Calculated properties

## ZrRuIrAl [F-43m], (110) surface, 8.8 Å film
DFT (PBEsol) results
work function: 4.35 eV

## LaPdSn [P-62m], (10-10) surface, 13.1 Å film
hybrid DFT (HSE06) results
work function: 2.70 eV

## orthorhombic Cu5Pd6Ge [Cmmm, orthorhombic], (010) surface plane, film thickness 6.3 Å
BEEF-vdW results
work function: 4.97 eV

## SrPdAl3 [I4mm], (100) surface, 8.7 Å film
optB88-vdW results
work function: 3.89 eV

## monoclinic IrSb2 [P21/c, monoclinic], (001) surface plane, film thickness 6.1 Å
N12-SX results
remark: doubtful
work function: 3.98 eV

## monoclinic Ni8PtCo4 [C2/m, monoclinic], (100) surface plane, film thickness 3.9 Å
DFT (PBEsol) results
work function: 4.52 eV

## Hf3VTe8 [R-3m], sheet, 1 layer
r2SCAN+D3(BJ) results
remark: doubtful
work function: 5.25 eV

## tetragonal MoBa2O4 [I4/mmm, tetragonal], (001) surface plane, film thickness 6.7 Å
DFT (r2SCAN) results
remark: doubtful: the cell, or its vacuum, may be too small for this result
work function: 1.41 eV

## NbTi2Ge6, (001) surface slab, ~14 Å thick ({0001} of the parent hexagonal lattice), outermost Ti replaced by Mo
optB88-vdW results
work function: 4.58 eV

## orthorhombic Ni3La2 [Cmce, orthorhombic], (110) surface plane, film thickness 6.6 Å
DFT (PBEsol) results
work function: 3.06 eV

## Ga3In3SSe5, lead substituting for gallium (next to 1 In, 2 S and 1 Se) in a sheet, on 1 of 9 sublattice sites
DFT (PBEsol) results
work function: 4.95 eV

## tetragonal CuAg3 [P4/nmm, tetragonal], (001) surface plane, film thickness 15.3 Å
vdW-DF-C09 results
work function: 4.23 eV